Calculations on the reaction [C2H3O2]* + Ru(EtCp)2 → EtCp* + [C2H3O2]Ru(EtCp) (Ru(EtCp)2 = bis(ethylcyclopentadienyl)ruthenium) at a full inhibitor layer of acetic acid (bound by AcOH + OH* → C2H3O2* + H2O; 3.4 per nm²) on amorphous SiO2 film surface with an areal OH density of 4.1/nm² (1.45 nm² surface unit cell) with r2SCAN+rVV10 (remark: not checked against measurements; from a constrained structure, not a true saddle; one patch of a glass that a learned potential made; the slab has a lower form) yield a transition-state energy relative to the separated reactants of 2.32 eV and a ΔE‡ (from the adsorbed state) of 3.13 eV.